Calculated properties

| compound | space group | system | theory | remark | result |
|---|---|---|---|---|---|
| BaPd2S4 | P21/m | - | evGW@r2SCAN | - | calculated width of the largest electronic gap close to E_F 1.953 eV; calculated energy separation between the highest filled and lowest empty states 1.953 eV |
| Sr2PtAl | R3m | - | MACE-MPA-0 (machine-learned potential) | without LO-TO splitting | top zone-centre optical mode 272 1/cm |
| CoAu2CuSn4 | P3m1 | neutral Au vacancy (next to 1 Au, 1 Cu and 6 Sn), 32-atom cell | HSE06 hybrid DFT | - | electronic DOS in a window of about ±0.4 eV centered on the Fermi energy 0.372 states/eV per atom |
| Fr2Sb3 | Fmmm | - | HSE06 hybrid DFT | doubtful | electron effective mass m* 1.42 m_0 |
| ScNiAlO4 | Imma | neutral Sc on the Ni site, 28-atom cell | r2SCAN+rVV10 | not the ground state | calculated width of the largest electronic gap close to E_F 1.706 eV; calculated energy separation between the highest filled and lowest empty states 0.000 eV |
| ZrCu2Sn | P63/mmc | neutral Cu on the Sn site, 32-atom cell | HISS | - | electronic DOS in a window of about ±0.4 eV centered on the Fermi energy 0.153 states/eV per atom |
| HgP2 | Pna21 | - | r2SCAN meta-GGA | - | atomic volume 23.1 Å³ per atom |
| Ca5Ag | P4/mmm | (1 1 0) facet, 5.3 Å film | r2SCAN meta-GGA | - | work function φ 2.66 eV |
| Na2AgAsS4 | I-4 | - | SevenNet-l3i5 (machine-learned potential) | - | atomic volume 23.8 Å³ per atom |
| CrS2 | R3m | neutral O interstitial, 48-atom cell | rVV10 | - | largest displacement magnitude among host-lattice atoms 0.307 Å |
| In6GaPAs6 | Imm2 | neutral As vacancy (site 6 of 6), 28-atom cell, from the pure elements | DFT (PBEsol) | - | formation enthalpy 2.05 eV |
| Mo2STe3 | P-6m2 | neutral Mo vacancy (site 2 of 3), 36-atom cell, from the pure elements | r2SCAN+rVV10 | - | formation enthalpy 3.53 eV |
| MgPb3S4 | R-3m | (10-10) facet, 5.8 Å film | r2SCAN meta-GGA | - | calculated E_g 0.49 eV |
| Ba3Ge4 | Immm | (1 0 0) facet, 10.6 Å film | HSE06 hybrid DFT | - | work function φ 2.53 eV |
| WMo3Se5Te3 | Pm | neutral Se self-interstitial, 24-atom cell | HSE06 hybrid DFT | doubtful: the cell, or its vacuum, may be too small for this result | calculated width of the largest electronic gap close to E_F 0.737 eV; calculated energy separation between the highest filled and lowest empty states 0.737 eV |
| calcium ferrate(IV) | Pnma | (1 0 0) facet, 7.9 Å film | r2SCAN meta-GGA | - | mean nearest-neighbor separation 1.927 Å; slab thickness d between the centres of the outermost atoms 7.246 Å; smallest interatomic separation 1.709 Å |